| formula | symmetry | functional | remark | bulk over shear modulus | longitudinal sound speed [km/s] | transverse sound speed [km/s] | mean sound speed [km/s] | Debye temperature [K] | minimum lattice thermal conductivity [W/(m K)] |
|---|---|---|---|---|---|---|---|---|---|
| potassium lutetium double phosphate | P21/m | DFT (r2SCAN) | - | 1.61 | 5.16 | 3.01 | 3.34 | 416 | 1.1 |
| SrCaSeS | R3m | r2SCAN+rVV10 | - | 1.49 | 5.23 | 3.11 | 3.44 | 344 | 0.72 |
| La4AlSn8 | Pmm2 | DFT (r2SCAN) | metallic, and in good metals electrons carry most of the heat | 1.68 | 3.83 | 2.20 | 2.45 | 237 | 0.49 |
| CrSbS | P213 | DFT (r2SCAN) | - | 1.49 | 5.21 | 3.10 | 3.43 | 376 | 0.86 |
| HfNb4Ir5 | P4/mmm | DFT (r2SCAN) | metallic, and in good metals electrons carry most of the heat | 2.63 | 5.05 | 2.54 | 2.85 | 336 | 0.88 |
| La2Ni2Ge | C2/c | DFT (r2SCAN) | metallic, and in good metals electrons carry most of the heat | 2.91 | 3.97 | 1.93 | 2.17 | 237 | 0.59 |
| C15H14O3 | Pc | r2SCAN+rVV10 | - | 2.38 | 4.01 | 2.08 | 2.33 | 336 | 1.1 |
| SrMg9Zn2 | I41/amd | DFT (r2SCAN) | metallic, and in good metals electrons carry most of the heat | 1.27 | 5.56 | 3.45 | 3.80 | 398 | 0.86 |
| La5AsSe4 | I4/mmm | r2SCAN+rVV10 | metallic, and in good metals electrons carry most of the heat | 1.97 | 4.45 | 2.45 | 2.73 | 267 | 0.56 |
| Rh2ZnB | Cmcm | DFT (r2SCAN) | metallic, and in good metals electrons carry most of the heat | 2.46 | 5.91 | 3.04 | 3.40 | 444 | 1.3 |
| LaMg4Zn | P-62m | DFT (r2SCAN) | metallic, and in good metals electrons carry most of the heat | 1.72 | 4.73 | 2.71 | 3.01 | 311 | 0.68 |
| MnTiTe3 | R-3 | r2SCAN+rVV10 | - | 1.95 | 3.68 | 2.03 | 2.26 | 226 | 0.49 |